gaseous ZnEtI, name: ethyliodozinc; ωB97M-V//ωB97X-D3(BJ); energy of the relaxed cation relative to the cation at the neutral geometry: -0.39 eV
Si(100)-2×1:H, with a single H on every dimer atom, SiH3Cl adsorbed, supercell area 1.18 nm², p_gas = 10 Pa; transition-state theory on optB88-vdW//r²SCAN+rVV10 (remark: not checked against measurements); log10 of the equilibrium fractional coverage by the intact molecule at 250 °C, ignoring reactions: -8.6
substitutional F at the O site in a-InGaZnO with In:Ga:Zn = 1:1:2, O site originally coordinated by two Zn (1.94, 2.00 Å), one In (2.12 Å) and one Ga (2.14 Å); HSE06 (relaxed in HSE06) (remark: a learned potential made the glass; not checked against measurements; one site in one model; includes a lasting rearrangement of the glass); (+/-) level's depth below the conduction band minimum: -0.54 eV
amorphous In-Ga oxide (In:Ga = 1:2), O atom (bonded to 3 Ga; 3.10 Å from the defect) at an O vacancy (charge +2; the missing O was bonded to 1 In and 2 Ga; nearest metals Ga at 1.7 Å, Ga at 1.9 Å, In at 2.2 Å, In at 3.2 Å and Ga at 3.5 Å); r²SCAN (remark: such values missed their lab check; a learned potential made the glass); C_Q(¹⁷O): 5.82 MHz; electric field gradient asymmetry parameter: 0.41
inward H diffusion at Cu(100), hydrogen coverage 1.7 nm⁻², from the most favorable site on the surface to the most favorable one at most 2.15 Å beneath it, neglecting quantum tunneling; RPBE + harmonic transition-state theory on rescaled rev-vdW-DF2 geometries and vibrations; log₁₀ rate constant (s⁻¹) at 200 °C: 2.0; log₁₀ rate constant (s⁻¹) at 300 °C: 3.9; log₁₀ rate constant (s⁻¹) at 400 °C: 5.2
bare copper(110) versus amorphous HfO2, OH coverage 6.7 nm⁻², initial uptake of tetrakis(dimethylamido)hafnium after the inhibitor butanethiol (100 Pa; a layer with a one-molecule gap in each cell wherever it stays), gas-phase precursor at a pressure of 10 Pa; transition-state theory on optB88-vdW//r²SCAN+rVV10 (no better than guessing on published processes) (remark: r2SCAN+rVV10 missed its lab check on sticking probabilities; first steps on ideal surfaces, not a film's selectivity; one patch of a glass that a learned potential made; this approach missed its lab check on selectivity; uptake on Cu(110) is rough; uptake on HfO2 is rough); log10 of the relative uptake rate on Cu(110) versus HfO2 at 150 °C: -22.9; log10 of the relative uptake rate on Cu(110) versus HfO2 at 250 °C: -20.3; log10 of the relative uptake rate on Cu(110) versus HfO2 at 350 °C: -18.0
bare Ru(0001), RuO4 adsorbed on a full inhibitor layer of (dimethylamino)trimethylsilane (bound by SiMe3(NMe2) → SiC5H14N* + ½ H2; 1.9 per nm²), 1.57 nm² cell, gas at 10 Pa; transition-state theory on rev-vdW-DF2//r²SCAN+rVV10 (remark: not checked against measurements; the inhibitors move aside, over an unknown barrier; with estimated vibrations); log10 of the equilibrium fractional coverage by the intact molecule at 250 °C, ignoring reactions: 0.0
nickel ad-atom on a single freestanding sheet of 2H-phase MoTe2; HSE06 (remark: the same atoms are lower as another defect; such values missed their lab check); (+/0) level relative to the valence band maximum: 0.48 eV; (+/0) level's depth below the conduction band minimum: 1.09 eV; vacuum-aligned ε(+1/0): -4.74 eV
indium(III) arsenide, tin substitutional on arsenic, net charge -1 e; r²SCAN; Sn–In distance to the 4 nearest In neighbors: 2.72 angstrom
indium gallium zinc oxide (space group P2/m), tin–oxygen defect pair (Sn_In–O_i), Ga and Zn ordered in rows, charge +1, on the In site with 6 O at 2.15 to 2.21 Å and the O site with 1 Ga at 1.94 Å and 3 In at 2.21 to 2.23 Å, atom: Sn with 6 O at 2.05 to 2.13 Å, part of the defect; r²SCAN; Sn Bader charge q (ground state): 2.50 e
conversion of H2O and SiH(OSiH3)3 to Si(OH)(OSiH3)3 and H2 in an aqueous medium, 1 M undissociated species in pure water, implicit solvent only; PBE0-D3(BJ)/SMD//B3LYP-D4 (remark: checked against only a few measurements); Gibbs free energy change for the reaction at 25 °C: -78.4 kJ/mol
gaseous Ge(OH)(OtBu), name: (tert-butoxo)(hydroxo)germanium; ωB97X-D3(BJ); ZPE: 3.814 eV
electron-induced dipolar dissociation of gaseous AuCl(PF3) into Cl⁻ and Au(PF3)⁺; PBE0-D3(BJ)//ωB97X-D3(BJ) (remark: not checked against measurements); thermodynamic threshold energy at 0 K: 8.22 eV
a bilayer of WSSe (Se-W-S from the bottom) on MoSSe (S-Mo-Se from the bottom) in AbA BaB stacking, sites lettered from the bottom, anions in capitals, strained to a common lattice; rev-vdW-DF2 (remark: not checked against measurements); E_VBM − E_vac (top side): -5.937 eV; conduction band minimum relative to the top vacuum level: -4.653 eV
amorphous mixed oxide of indium, gallium and zinc in the atomic proportions 4:2:3, O atom (neighbours Ga at 1.84 Å (which has 3 O), Zn at 1.90 Å (4 O), In at 2.08 Å (5 O); 2.02 Å from the defect) at an O vacancy holding one H (charge +1; as H on metal; the missing O was bonded to 2 In and 2 Ga; nearest metals Ga at 1.8 Å, Ga at 2.1 Å, In at 2.5 Å, In at 2.5 Å and Zn at 3.2 Å); r²SCAN (remark: not checked against measurements; a learned potential made the glass; without the cell's charged background, about 0.2 eV higher per unit of positive charge; with the core hole its sign may differ); initial-state chemical shift of the O 1s binding energy from its mean in the defect-free film: 0.16 eV; initial-state O 1s core-level shift (CLS) from the same atom's binding energy in the pristine structure: 0.57 eV
elemental silver (space group Fm-3m), freestanding (110) thin film (t = 1.16 nm), 8 ML, T = 300 K, I ∥ [1-10]; PBEsol + non-self-consistent spin-orbit coupling on rescaled r²SCAN geometries (remark: not checked against measurements); conductance per unit width in the ballistic limit: 14.5 G₀/nm; ballistic conductance per unit area: 0.981 ×10¹⁵ S/m²; ballistic conductance per unit area normalised by its bulk value: 1.06; CRTA conductivity divided by the bulk value at identical τ: 0.980
interfacial Cl in the Mo(110)/N-TaN(0001) coincidence interface (N-terminated TaN, WC structure type), 1 solute per 1.05 nm², 15:14 surface unit cell match, twist angle 0.4°, TaN strain 1.4% and -0.7%; r²SCAN (remark: this method missed its lab check; an idealized interface, with no sites tried inside the TaN; the fracture surfaces are metastable; the host has moments that may be an artifact); Δ(2γ_int) per solute atom in the Rice-Wang model, solute on the TaN fracture surface (negative = embrittling): -5.37 eV; solute effect on work of separation, ΔW_sep per unit area, solute on the TaN cleavage surface: -0.82 J m⁻²
an S vacancy with added 2 F near the interface of amorphous SiO2 on monolayer MoS2, 1.5 Å into the monolayer MoS2 from interface 1; r²SCAN+rVV10 (remark: one site in one model; one charge is only metastable; a nearby site is lower; a lower state of another sort isn't counted; the same calculation in HSE06 missed its lab check); defect level (+2/0) above the valence band edge of monolayer MoS2: -0.21 eV; defect level (+1/0) above the valence band edge of monolayer MoS2: -0.27 eV
reaction IrCp(CO)* → Ir(Cp)* + CO* on Ir(211); rev-vdW-DF2; Ir-C bond length in the transition state (breaking bond): 2.86 angstrom; imaginary frequency of the transition state (magnitude, rigid slab): 187 cm-1; transition-state net Bader charge of the adsorbate: -0.21 e; E_ZPE(TS) − E_ZPE(IS): -0.03 eV
bare (110) face of tungsten, reaction Mo(MeCp)(CO)2(NO) → O* + C8H7MoNO2* (Mo(MeCp)(CO)2(NO) = dicarbonyl(methylcyclopentadienyl)(nitrosyl)molybdenum) at a full inhibitor layer of butanethiol (bound by BuSH → C4H9* + S* + ½ H2; 2.7 per nm²), supercell area 1.48 nm², p_gas = 10 Pa; transition-state theory on r²SCAN+rVV10 (remark: not checked against measurements; from a constrained structure, not a true saddle; its electronic state is in doubt; the inhibitors move aside, over an unknown barrier; the top may be a constrained point on the way into the layer; with estimated vibrations); Arrhenius activation energy referenced to the adsorbed state at 250 °C: 1.06 eV; log10 of the attempt frequency for reaction from the adsorbed state in s⁻¹ at 250 °C: 12.1; log10 of the forward rate constant from the adsorbed state (s⁻¹) at 250 °C: 1.8; log10 of the rate constant of the reverse reaction in s⁻¹ at 250 °C: -33.1; log10 of the reactive uptake coefficient at 250 °C: -9.5
OCH3-terminated α-cristobalite SiO2(101) (4.9 OCH3/nm²), reaction aniline → NHPh* + H* (by N-H scission, opening one of the surface's Si-O bonds), 1.63 nm² surface unit cell; ωB97M-V//r²SCAN+rVV10 (remark: not checked against measurements); E(adsorbed products) − E(separated reactants): 0.79 eV
association complex formed by IrF6 and SiH2Cl2 in the gas phase before they exchange ligands to yield IrClF5 and SiH2ClF, spin quartet; ωB97X-D3(BJ); r(Si–F) for the bond made in the reaction: 1.71 angstrom; Mayer bond order of the new Si–F bond made by the reaction: 0.73
freestanding HfO2 membrane with (001) faces and 6 cation layers, derived from the monoclinic P21/c polymorph, 2×1 cell, bare, doped with 1 Al for Hf and 1 interstitial H per 53 Å² cell, dopants in the outermost cation layer; one-shot HSE06 on r²SCAN+rVV10 orbitals and geometries (remark: not checked against measurements); ΔE_sol(Al) (corundum + H2O in, monoclinic HfO2 out): -1.375 eV per Al
adsorbate-free Al (111) facet, In atom (in C2H6In; bonded to 2 C, and to 2 Al of the surface) of reacted InMe3 (split into C2H6In (on Al) and CH3 (on Al)), θ = 0.91 nm⁻²; r²SCAN on r²SCAN+rVV10 geometries (remark: other products may be lower); ground-state q_Bader(In): 0.63 e; Bader charge on core-ionised In, counting the hole's positive charge: 0.46 e; increase in the adsorbate's Bader electron population with the core hole (an overestimate of the charge transfer): 1.14
Cu(acac)2 adsorbed on Al-terminated θ-CuAl2(001) precovered with 2.7 C2H5 per nm², 1.83 nm² cell, acac: acetylacetonate; rev-vdW-DF2 (remark: the surface itself rearranges; a bond is so stretched that an adsorbate may be little more than its pieces; it may split as it lands); Cu–O bond length in the adsorbate: 1.97 angstrom
Si–O bond scission by H3PO4 in water for the SiH(OSiH3)2–OSiH3 cluster model of hydrogen silsesquioxane (HSQ), 3 extra explicit H2O, [etchant] = 1 M, associative pathway; ωB97M-V/SMD//B3LYP-D4 (remark: this method missed its lab check); complexation free energy at 25 °C (reactant complex minus separated reactants): 33.2 kJ/mol; first transition-state free energy referenced to the reactants at infinite separation (silicon–oxygen bond formation, 25 °C): 76.9 kJ/mol; Gibbs energy of the addition intermediate at 25 °C measured from the isolated reactants: 72.2 kJ/mol; relative Gibbs energy of the post-reaction complex (25 °C, separated reactants as zero): 28.3 kJ/mol
P4mm PbTiO3(001) slab between two SrO-terminated SrRuO3(001) electrodes held at the same potential, 17 cation planes thick, ending in TiO2, cubic perovskite SrRuO3 strained to fit the film, abrupt single-domain model, with Sn in place of all the outermost cations at its top interface, polarized away from the top interface; RPBE on r²SCAN+rVV10 geometries (remark: not checked against measurements; sensitive to spin; carriers spilled into the film in r2SCAN+rVV10, so barriers and fields reflect a pinned band edge, not the interface); out-of-plane electric field in the film (negative when opposite to the polarization): -4.0 MV/cm
adsorbed NH2 layer on the Si-terminated (021) surface of C49-phase TiSi2 (lattice constants a < c < b), 1.36 nm² surface supercell; rev-vdW-DF2; work function for an areal density of 0.7 adsorbates per nm²: 4.58 eV; q_Bader per adsorbate (average, 0.7 nm⁻²): -0.71 e; work function for an areal density of 3.7 adsorbates per nm²: 3.17 eV; q_Bader per adsorbate (average, 3.7 nm⁻²): -0.75 e; work function for an areal density of 5.2 adsorbates per nm²: 3.14 eV; q_Bader per adsorbate (average, 5.2 nm⁻²): -0.75 e
bare Mo(110), Mo(CO)6 adsorbed on a full inhibitor layer of C6H6 (bound by C6H6 → C6H5* + ½ H2; 2.6 per nm²), 1.54 nm² cell, gas at 10 Pa; transition-state theory on rev-vdW-DF2//r²SCAN+rVV10 (remark: not checked against measurements; it binds more strongly between the inhibitors; with estimated vibrations); log10 of the equilibrium fractional coverage by the intact molecule at 250 °C, ignoring reactions: -9.1
gas-phase reaction Al(OiPr)3 + H2S → Al(OiPr)2(SH) + iPrOH; transition-state theory on CCSD(T)//PBE0-D3(BJ) (remark: not checked against measurements; the saddle lies below the separated products; the reactants first form a complex; the barrier from the reactants' complex may be much higher); log10 of the effective first-order rate constant in s⁻¹ for 100 Pa of coreactant at 200 °C: 4.0; log10 of the effective first-order rate constant in s⁻¹ for 100 Pa of coreactant at 300 °C: 3.8; log10 of the effective first-order rate constant in s⁻¹ for 100 Pa of coreactant at 400 °C: 3.6
fluorinated monoclinic HfO2(-111), with 18.3 F per nm², reaction Hf(Me2amd)* + 3 F* → Hf vacancy + HfF3(Me2amd)(g) (Me2amd = N,N'-dimethylacetamidinate) at a top Hf atom (originally bonded to already come out onto the surface, 6.3 Å from its site, and has 6 F), in a rebuilt form of the surface, 1.31 nm² cell; HSE06-D3(BJ)//r²SCAN+rVV10 (remark: not checked against measurements; the surface has many rebuilt forms, and lower ones may exist; the surface is metastable, as it has a lower form); energy cost of releasing the etch product from the surface into the gas phase: 2.91 eV
α-aluminium oxide (space group R-3c), nitrogen substitutional on oxygen; G0W0@r²SCAN + r²SCAN relaxation energies (remark: the host's gap may be too narrow; not converged with the cell's size; not checked against measurements); (0/-) level relative to the valence band maximum: 3.71 eV